Simulation summary

compound  symmetry  functional  result
CuNi2S4  Fd-3m, #227  r2SCAN meta-GGA  formation energy -0.4 eV/atom
Cs4FeO3  P-1, #2  r2SCAN+U+rVV10  mean Bader charge (Cs) 0.76 e; mean Bader charge (Fe) 1.13 e; mean Bader charge (O) -1.39 e
ZnGa4Al  C2/c  r2SCAN meta-GGA  colour CIELAB (L*) 95; colour CIELAB (a*) 0.00; colour CIELAB (b*) 0.00; colour CIELAB (C*) 0.00
Rb2Cd3Sn2S8  P-1, #2  r2SCAN+rVV10  mean Bader charge (Rb) 0.85 e; mean Bader charge (Cd) 0.90 e; mean Bader charge (Sn) 1.57 e; mean Bader charge (S) -0.94 e
K4V2O5S2  C2/m  r2SCAN meta-GGA  mean Bader basin volume (K) 20.9 Å³; mean Bader basin volume (V) 8.3 Å³; mean Bader basin volume (O) 19.3 Å³; mean Bader basin volume (S) 36.3 Å³
K2CaCuCl5  Cmc21, #36  r2SCAN+rVV10  electron density of states mass 0.45 m_e; effective density of conduction states at 300 K 7.6e+18 per cm³; distance to the next conduction band 0.28 eV; hole mass 3.3 m_e; hole density of states mass 7.6 m_e; effective density of valence states at 300 K 5.3e+20 per cm³
Sc7As2Te2  Imm2, #44  r2SCAN meta-GGA  net magnetic moment 0.0 μB/atom
Cu2RhGe  Fmmm  r2SCAN meta-GGA  states at the Fermi level 0.52 per eV per atom